Computed values

According to PW6B95-D3(BJ)//ωB97X-D3(BJ), the gas-phase protolysis SiF3OCH3 + CH3OH → SiF2(OCH3)2 + HF (remark: the same calculation in ωB97M-V missed its lab check on activation energies) has an enthalpy barrier at 298 K with respect to the free reactants on the singlet potential energy surface of 76.0 kJ/mol.